Computed values

With rev-vdW-DF2, we obtain for TaI5 adsorbed on Si-terminated TaSi2(10-12) precovered with 11.8 Si per nm² (1.53 nm² cell) (remark: an adsorbed state may be short-lived) a nearest surface Si distance from adsorbate Ta of 2.60 Å, a nearest surface Si distance from adsorbate I of 2.57 Å and a length of the longest Ta-I bond within the adsorbed species of 3.09 Å.